Simulation summary

An isolated Sn impurity in Hf2CuGe4 (Cmcm, No. 63) was studied in r²SCAN, where its heat of solution of Sn on Ge's site equals 0.51 eV, its heat of solution of Sn on Ge's site at saturation equals 0.51 eV and its change of volume by one atom of Sn on Ge's site equals 7.2 Å³.